Calculated properties

With r2SCAN+rVV10, we obtain for β-Si₃N₄(0001) with 6.0 OH and 6.0 NH per nm², after adsorbing 4.0 HCl per nm² (1.50 nm² slab cell) (remark: a rebuilt layer, which a real surface needn't reach; the starting surface has a lower form) an avg. Bader partial charge prior to modification, surface N binding 1 added H of -2.27 e, a mean Bader charge of surface N bonded to 1 added H, after modification of -1.97 e, an avg. N-Si back bond length, surface before modification, intact bonds, surface N with 1 added H of 1.717 Å and a mean interatomic distance along intact N–Si back bonds in the modified surface, for surface N binding 1 added H of 1.788 Å.
With r2SCAN+rVV10, we obtain for the clean GaN(101̄0) surface after uptake of 18.3 H atoms/nm² (0.99 nm² slab cell) (remark: a rebuilt layer, which a real surface needn't reach) an avg. Bader partial charge prior to modification, surface Ga binding 1 added H of 1.55 e, a mean Bader charge of surface Ga bonded to 1 added H, after modification of 1.52 e, an avg. Ga-N back bond length, surface before modification, intact bonds, surface Ga with 1 added H of 1.867 Å and a mean interatomic distance along intact Ga–N back bonds in the modified surface, for surface Ga binding 1 added H of 1.960 Å.
With r2SCAN+rVV10, we obtain for the clean NbN(100) surface after uptake of 10.3 H atoms/nm² (0.78 nm² slab cell) (remark: a rebuilt layer, which a real surface needn't reach) a ⟨q_Bader⟩ before modification, lifted surface N bonded to 3 added H of -1.72 e, a post-modification mean Bader charge, lifted surface N bonded to 3 added H of -1.18 e, a mean bond length before surface treatment for the retained back bonds to niobium of a lifted surface nitrogen atom binding 3 added H of 2.236 Å and a mean bond length after surface treatment for the retained back bonds to niobium of a lifted surface nitrogen atom binding 3 added H of 2.281 Å.
With r2SCAN+rVV10, we obtain for bare TiO₂-terminated tetragonal SrTiO₃(001) after adsorption of 14.9 HF per nm² (1.21 nm² slab cell) (remark: a rebuilt layer, which a real surface needn't reach) a ⟨q_Bader⟩ before modification, lifted surface Sr bonded to 5 added F of 1.62 e, a post-modification mean Bader charge, lifted surface Sr bonded to 5 added F of 1.74 e, a mean bond length before surface treatment for the retained back bonds to oxygen of a lifted surface strontium atom binding 5 added F of 2.686 Å and a mean bond length after surface treatment for the retained back bonds to oxygen of a lifted surface strontium atom binding 5 added F of 2.794 Å.